ordered Cs0.5Rb0.5I (P4/mmm, No. 123) | SevenNet-l3i5+D3(BJ) (machine-learned potential) | formation energy -1.8 eV per atom
Cu3MgO4 (P-43m, No. 215), at 12 GPa | PBEsol | magnetic moment 0.0 μB per atom
potassium telluride (K2Te) (Fm-3m, No. 225) | PBE (remark: doubtful) | hole mass (harmonic mean over directions) 2.514 m_e
3R-molybdenum disulfide (R3m, No. 160), at 4 GPa | LDA (VWN) | calculated smallest direct gap 1.850 eV
Re2Si (I4/mmm, No. 139) | PBEsol | elastic Debye temperature 434.1 K
ordered HgSe0.5Te0.5 (Amm2, No. 38) | PBE | density 8.695 g/cm³ | lattice constant a 5.602 Å | lattice constant b 5.848 Å | lattice constant c 7.086 Å | mean distance from the Hg site to its 5 nearest neighbours 2.931 Å
HfN2V2W (P4mm, No. 99) | PW91 | density of states within about 0.2 eV of the Fermi level 0.560 states/eV per atom
tetragonal lead titanate | GLLB-SC | calculated smallest direct gap 3.654 eV
YZrPt4 (F-43m), at 15 GPa | PBEsol | lattice constant a 7.358 Å | density 16.01 g/cm³ | mean distance to the nearest neighbour 2.750 Å
Pb3Th (Pm-3m, No. 221) | r²SCAN (remark: without LO-TO splitting) | highest zone-center phonon 103 cm⁻¹
tantalum(V) nitride (Ta3N5) (Imm2, No. 44), biaxially strained by +3% in the (001) plane | GLLB-SC (remark: doubtful) | hole mass (harmonic mean over directions) 1.252 m_e
WSiC2 (P-4m2) | PBEsol | density of states within about 0.2 eV of the Fermi level 0.676 states/eV per atom | mean Fermi velocity 4.081 10⁵ m/s